Computed values

cyclo-C(CH3)CH2CH2CH2CH2CH adsorbed on Mo(110) was studied in optB88-vdW//rev-vdW-DF2 (remark: the same calculation in rev-vdW-DF2 missed its lab check on binding energies), where its adsorption Gibbs free energy ΔG_ads(T, p) at T = 200 °C and p = 10 Pa, harmonic approximation equals -0.11 eV, its adsorption Gibbs free energy ΔG_ads(T, p) at T = 300 °C and p = 10 Pa, harmonic approximation equals 0.19 eV and its adsorption Gibbs free energy ΔG_ads(T, p) at T = 400 °C and p = 10 Pa, harmonic approximation equals 0.48 eV.